nickel monoaluminide in No. 221, F at a vacancy of Ni near Ni on Al's site by r2SCAN (remark: another form has nearly the same energy) -> F offset from the closest perfect-lattice Ni site 0.76 Å